Task: estimate the r2SCAN+rVV10 with HSE06 band edges result for the cubic Mg3P2(110)/cubic InAs(110) heterojunction.
Answer: valence band discontinuity ΔE_v (positive if higher in Mg3P2) -1.03 eV and conduction band discontinuity ΔE_c (positive if higher in Mg3P2) 0.912 eV